When HfTiO4 [No. 113] is calculated with PBE, the unit cell dimension a is 4.755 angstrom and the cell parameter along the c axis is 6.201 angstrom.
We ran PBE on tetragonal Mn2As and found that its unit cell dimension a is 3.613 angstrom, its cell parameter along the c axis is 6.320 angstrom, its mass density is 7.438 g cm⁻³, its mean NN distance is 2.441 angstrom and its minimum interatomic distance is 2.435 angstrom. Experimentally, it has a = 3.77, c = 6.28 Å (C38 type).
We ran r²SCAN on Sn_Ge in A15 Mo3Ge (on 1 of 8 sublattice sites) and found that its unit cell dimension a is 4.961 angstrom, its average nearest-neighbor distance at the 12-coordinate dopant site is 2.827 angstrom and its volumetric strain based on volume per atom is 1.289 %.
We ran LDA on ZrTiN2 [No. 123] and found that its unit cell dimension a is 3.090 angstrom, its cell parameter along the c axis is 4.365 angstrom, its mass density is 6.659 g cm⁻³, its mean NN distance is 2.183 angstrom and its minimum interatomic distance is 2.183 angstrom.